Computed values

FeSi4Y2 (space group Amm2) was studied in DFT (r2SCAN), where its magnetic moment equals 0.00 μB/atom.
Within DFT (r2SCAN), Fe9V2Zr (space group R-3m) is found to have a magnetic moment of 1.33 μB/atom.
Within r²SCAN+rVV10, Ac3K4PaSe8 (space group R-3m) is found to have a magnetic moment of 0.00 μB/atom.
Within DFT (r2SCAN), ScMnGa5 (space group P4/mmm) is found to have a magnetic moment of 0.00 μB/atom.